DFT results

r2SCAN on r2SCAN+rVV10 geometries predicts that a free-standing (011) film of 12 cation layers cut from polar orthorhombic (Pca21) Hf0.5Zr0.5O2 (polar axis c, Hf and Zr in alternate planes, with 1 × (OH⁻ added on the positive face and H⁺ added on the negative face) per 37 Å² cell) (remark: not checked against measurements; the bare film is only metastable) has a H2O adsorption energy per pair of charges placed on the faces, relative to the clean slab (negative if exothermic) of -3.881 eV.
HSE06 on r2SCAN+rVV10 geometries predicts that a free-standing (101) slab of polar orthorhombic (Pca21) HfO2 with 8 cation layers (polar axis c, 1 × (3 O replaced by 2 N) per face per 36 Å² cell, faces labeled by the as-cut polarization) (remark: not checked against measurements; the film left that phase as it relaxed, and what it became depends on the search; the bare film is only metastable) has an E_sub per 2 N replacing 3 O (bare film reference, NH3 source, H2O by-product, negative if favorable) of 3.344 eV.
r2SCAN on r2SCAN+rVV10 geometries predicts that a free-standing (001) slab of polar orthorhombic (Pca21) ZrO2 with 6 cation layers (polar direction [001], 1×2 periodicity, adsorbed F⁻ (positive face) and F substituting for lattice O (negative face), each at 1 per 53 Å² cell) (remark: not checked against measurements; includes the effect of the field from its faces' net charge; rough, as the bare film leaves this phase) has a per-pair energy of placing charges on the bare film's surfaces by reaction with HF and elimination of H2O (negative means energetically favourable) of -0.634 eV.